DFT results

the gas-phase dissociation SiH(NHMe) → SiH + NHMe / B2GP-PLYP-D3(BJ)//ωB97X-D3(BJ) (remark: not checked against measurements) / energy required to break the bond at T = 0 K 4.29 eV
isolated Cu atom on H–Si(111) with one H bonded to every outermost Si atom, no chemical reaction with the support / rev-vdW-DF2 (remark: the same calculation in r2SCAN+rVV10 missed its lab check; an atom lies within the surface) / atomic binding energy to the surface, referenced to the atom in vacuum (positive if bound) 1.67 eV
clean TiN(100) vs. a-SiO2 with 4.1 OH/nm², initial uptake of RuO4 after the inhibitor trimethoxy(propyl)silane (100 Pa; a layer with a one-molecule gap in each cell wherever it stays), precursor supplied at 10 Pa / transition-state theory on optB88-vdW//r2SCAN+rVV10 (no better than guessing on published processes) (remark: r2SCAN+rVV10 missed its lab check on sticking probabilities; first steps on ideal surfaces, not a film's selectivity; one patch of a glass that a learned potential made; the slab has a lower form; this approach missed its lab check on selectivity; uptake on TiN(100) may be too high) / log₁₀ of the uptake selectivity ratio, TiN(100) over SiO2, at 250 °C 6.1 / log₁₀ of the uptake selectivity ratio, TiN(100) over SiO2, at 350 °C 5.8
Al(CH3)Cl2* dissociation to Al(CH3)Cl* + Cl* at the (321) surface of molybdenum / r2SCAN+rVV10//rev-vdW-DF2 (remark: the same calculation in rev-vdW-DF2 missed its lab check; the saddle is mainly another motion than the bond's breaking; further bonds break past the saddle) / ETS − EIS, with the adsorbed reactant as initial state 0.04 eV / apparent activation barrier, referenced to the gas-phase reactant -3.45 eV
Hf1 O4 Zr1 [Pc, no. 7], Co_{Hf} center, net magnetization 4 μB (q = +1), 5 μB (q = 0), metastable geometry for q = +1 / HISS (remark: the same atoms are lower as another defect; may be a broken-symmetry spin state; such values missed their lab check) / Eem for electron capture at q = +1 (vertical, if radiative) 4.23 eV
gas-phase dissociative electron attachment e⁻ + Si(allyl)Me3 → SiMe3⁻ + allyl / B2GP-PLYP-D3(BJ)//ωB97X-D3(BJ) (remark: not checked against measurements) / thermochemical reaction threshold ΔE(0 K) 2.46 eV
gas-phase reaction Al(C2H5)2(CH3O) → Al(C2H5)(CH3O) + C2H5 / a collision-limit estimate on PBE0-D3(BJ) with Lindemann falloff (remark: not checked against measurements) / lg(k_upper / s⁻¹) at 300 °C, 100 Pa of N2 -7.4
transition state of the gas-phase reaction MoO2Br2 + Si(OH)2(OSiH3)2 → MoO(OSi(OH)(OSiH3)2)(OH)Br2, singlet path; second reactant: a molecular model of a geminal silanol; surface modeled: silica / ωB97X-D3(BJ) / length of the breaking H–O bond 1.27 Å / Mayer bond order of the breaking H–O bond 0.35 / d(Mo–O) of the forming bond 2.10 Å / Mo–O Mayer bond order (forming bond) 0.56 / d(H–O) of the forming bond 1.17 Å / H–O Mayer bond order (forming bond) 0.53
gas-phase reaction MnCp(CO)2(OH2) → MnCp(CO)2 + H2O / a collision-limit estimate on ωB97M-V//PBE0-D3(BJ) (remark: not checked against measurements; unsure, as CCSD(T) disagrees; a ground state's spin is unsure) / log10 of the upper limit to the high-pressure-limit rate constant (s⁻¹) at 200 °C 12.6
an isolated pair of neutral F and Sb atoms, lowest electronic state found, classical scattering by the repulsive part of the potential, by centre-of-mass energy / scalar-relativistic Hartree-Fock (remark: not checked against measurements) / σm at 100 eV 3.29 Å² / σm at 300 eV 1.98 Å² / σm at 1000 eV 0.963 Å² / σm at 3000 eV 0.446 Å²
the third transition state in the aqueous cleavage of the Ge-O bond of Ge(OH)3-OSi(OH)3 (a cluster model of SiGe's oxide) by HF with H3O⁺, 3 further explicit waters, etchant at 1 mol/L, its parts already together, associative path; at this point: Ge-O breaks / ωB97M-V/SMD//B3LYP-D4 / Wiberg bond order (WBO) of the germanium–oxygen bond to the leaving group 0.08 / intrinsic atomic orbital (IAO) charge on the Ge center 1.85 e / q_IAO(leaving O) -0.90 e
Al1 As1, vanadium atom occupying an aluminum lattice site / r2SCAN with HSE06 band edges (remark: this method missed its lab check) / maximum stable charge state, q_max 1 e / lower end of the stable charge-state range -1 e
gaseous RuI2(CO)2, name: dicarbonyldiiodoruthenium / ωB97X-D3(BJ) / central atom–ligand distance d(Ru–I) 2.560 Å / central atom–ligand distance d(Ru–C) 1.814 Å / C–Ru–C angle 89 ° / bond angle ∠(C–Ru–I) 98 ° / I–Ru–I angle 157 °
clean Cu(100) single-crystal surface, ordered monolayer of the amine C18H39N (R-NH2 → RNH2*, R = octadecyl), 3.94 molecules/nm², 1 per cell / r2SCAN+rVV10 on rev-vdW-DF2 geometries (remark: this kind of calculation missed its lab check; such changes were mostly too negative) / overlayer-induced change in work function ΔW -2.46 eV
H2 dissociation (H2* → 2 H*) on Ru(0001) with 2.5 preadsorbed acac ligands per nm², 1.59 nm² cell, acac: acetylacetonate / RPBE//rev-vdW-DF2 (remark: the clean surface's cell may differ in width) / ETS(covered) − ETS(clean), both relative to the gas phase -0.20 eV
interstitial C at the Σ3 (111)[1-10] symmetric tilt grain boundary in CsCl-type RuAl, one solute atom per 0.62 nm² / RPBE (remark: not checked against measurements) / energy of the solute at its most stable segregation site minus that at an interstitial site in bulk RuAl 0.33 eV
*CHCHC → *CHC + *CH on the Si-terminated (10-12) facet of TaSi2 / r2SCAN+rVV10//rev-vdW-DF2 (remark: not checked against measurements; the surface itself rearranges) / ΔE_rxn (species adsorbed separately) 0.19 eV
thermal ALD of NiSi2 on Si-terminated NiSi2(111) from Ni(CH2CHCH2)Cp, then SiH3N(CH3)2, doses: 10 Pa for 2 s then 100 Pa for 10 s, with 5 s purges / a mean-field microkinetic model on r2SCAN+rVV10//rev-vdW-DF2 (worse than guessing on published processes) (remark: this model missed its lab check; growth from the precursor alone may be false; the model has no sink for the precursor's carbon, so any that stays limits growth; self-limited growth) / net growth per cycle of nickel at a deposition temperature of 300 °C 7.4 atoms/nm² / net growth per cycle of silicon at a deposition temperature of 300 °C 15 atoms/nm² / net growth per cycle of nickel at a deposition temperature of 400 °C 7.8 atoms/nm² / net growth per cycle of silicon at a deposition temperature of 400 °C 16 atoms/nm²
Sn at the Mo(110)/α-quartz SiO2(0001) coincidence interface with O-terminated SiO2, area per solute 1.19 nm², supercell with 17:6 surface cells, rotation angle 4.7°, in-plane strains in SiO2 of -0.9% and -4.3% / PBEsol (remark: not checked against measurements; an idealized interface, with no sites tried inside the SiO2; the partner has distorted) / segregation energy at the most stable site, relative to a substitutional site in bulk Mo (negative = favorable segregation) -0.89 eV
cubic SrTiO3, Cr_{Ti} center / r²SCAN / local magnetic moment on the Cr atom in charge state -1, within its PAW sphere 2.51 μ_B
N1 Ta2 [P-31m, no. 162], nickel interstitial migration / optB86b-vdW on r2SCAN geometries (remark: not checked against measurements) / migration barrier within the (001) plane 1.98 eV / Em (3D) 3.00 eV / solution energy at the highest saddle point, relative to bulk Ni 5.07 eV
the aqueous cleavage of the Si-N bond of Si(NH2)3-NH2 (a cluster model of silicon nitride) by acid hydrolysis with H3O⁺, 3 further explicit waters, etchant at 1 mol/L, associative path / PBE0-D3(BJ)/SMD//B3LYP-D4 (remark: this method missed its lab check) / reactant-complex free energy at 25 °C, referenced to the free reactants -36.7 kJ mol⁻¹ / Gibbs energy of activation Δ‡G for TS1 measured from the isolated reactants (formation of the Si-O bond, 25 °C) -6.1 kJ mol⁻¹ / Gibbs free energy of the first intermediate (adduct) relative to the separated reactants at 25 °C -23.7 kJ mol⁻¹ / Gibbs free energy change from the isolated reactants to the second transition state (involving 3 H transfers) at 25 °C -18.1 kJ mol⁻¹ / free energy of intermediate 2 (an adduct) with respect to the isolated reactants at 25 °C -94.0 kJ mol⁻¹ / ΔG(separated reactants → Si-N cleavage TS3) at 25 °C -54.1 kJ mol⁻¹
bare (100) surface of TiN, ordered monolayer of the amine C6H7N (R-NH2 → RNH2*, R = phenyl), 3.74 molecules/nm², 1 per cell / rev-vdW-DF2 / average number of bonds to the surface 1 per molecule / adsorbate–surface N–Ti bond length 2.35 Å
Mo1 Si2 [I4/mmm, no. 139], isolated 0.59 nm thick (101) slab, 6-atomic-layer slab, Si-terminated on both sides, unrelaxed spacing of 0.99 Å to the subsurface Mo layer / r²SCAN / relaxed d_1,2 (top layer = 1) 0.839 Å / relaxed d_2,3 (top layer = 1) 0.951 Å / relaxed d_3,4 (top layer = 1) 0.964 Å